At the PET-OMat-S (machine-learned potential) level, rhombohedral KYIn2Br6 in R3 shows a bulk modulus of 12 GPa.

According to PET-MAD-S 1.6 (machine-learned potential), rhombohedral Ga2Al3P2Bi3 in R3m has a bulk modulus of 55 GPa.

At the GGA-PBEsol level, tetragonal WNbSi2 in P4mm shows a bulk modulus of 217 GPa.

At the PET-MAD-S 1.6 (machine-learned potential) level, triclinic RbCdYBrCl5 in P1 shows a bulk modulus of 14 GPa.

At the PET-OMAD-S (machine-learned potential) level, tetragonal PdAuAgCu in P4mm shows a bulk modulus of 151 GPa.

According to GGA-PBEsol, orthorhombic Sc2InYN4 in Cmmm has a bulk modulus of 191 GPa.

At the GGA-PBEsol level, Pt2GaSi in P4/mmm shows a bulk modulus of 184 GPa.

At the GFN1-xTB (tight binding) level, BeCu2Br2Cl2 in Fmm2 shows a bulk modulus of 29 GPa.

According to GGA-PBEsol, TaTiMo3 in I4mm has a bulk modulus of 224 GPa.

At the GGA-PBEsol level, cubic CuGaAl in F-43m shows a bulk modulus of 100 GPa.

According to MACE-MPA-0 (machine-learned potential), MgLu2Zn in P4/mmm has a bulk modulus of 49 GPa.

At the SevenNet-l3i5 (machine-learned potential) level, tetragonal Ta2W2Mo in I4mm shows a bulk modulus of 259 GPa.

According to GGA-PBEsol, VMoSi3Ge in Cm has a bulk modulus of 191 GPa.

According to LDA, Sc2Se2Te in R-3m has a bulk modulus of 36 GPa.

According to GGA-PBEsol, NaSr2AcTeSe3 in Pm has a bulk modulus of 41 GPa.

According to GGA-PBEsol, orthorhombic Cs3Au2I in Immm has a bulk modulus of 10 GPa.

According to BEEF-vdW, cubic SrCa3Rh in Pm-3m has a bulk modulus of 25 GPa.

According to EAM (force field), tetragonal TiCoPtAl in I-4m2 (remark: doubtful: it relaxed to a cell whose proportions differ from the given one's by over 8%) has a bulk modulus of 176 GPa.

At the optPBE-vdW level, MgCuIn in F-43m shows a bulk modulus of 54 GPa.

According to MACE-MPA-0 (machine-learned potential), tetragonal BaSrTa2O6 in P4/mmm has a bulk modulus of 171 GPa.

At the GGA-PBEsol level, BaGa2SiN4 in I-42m shows a bulk modulus of 145 GPa.

At the GGA-PBEsol level, rhombohedral TiNbC in R3m shows a bulk modulus of 184 GPa.

According to GGA-PBEsol, Sr2LaBiO6 in R-3 has a bulk modulus of 107 GPa.

At the SevenNet-0 (machine-learned potential) level, hexagonal Ni6GeSi2 in P-62m shows a bulk modulus of 183 GPa.

According to PET-OMat-S (machine-learned potential), Ti3CuN in P63/mmc has a bulk modulus of 147 GPa.

According to GGA-PBEsol, rhombohedral Cs4ZnP2 in R-3m has a bulk modulus of 15 GPa.

At the GGA-PBEsol level, orthorhombic HfPb2GeO8 in Imm2 shows a bulk modulus of 172 GPa.

At the HSE12 level, tetragonal Co3TlAl2 in P4/mmm shows a bulk modulus of 172 GPa.

At the PET-OMAD-S (machine-learned potential) level, tetragonal WRh in P4/mmm shows a bulk modulus of 274 GPa.

At the MACE-MPA-0 (machine-learned potential) level, cubic Sr3CaSO3 in Pm-3m shows a bulk modulus of 67 GPa.

According to PET-OMat-S (machine-learned potential), tetragonal RbKTe in P4/nmm has a bulk modulus of 12 GPa.

At the MACE-MPA-0 (machine-learned potential) level, tetragonal NaCuAsO4 in I-4 shows a bulk modulus of 41 GPa.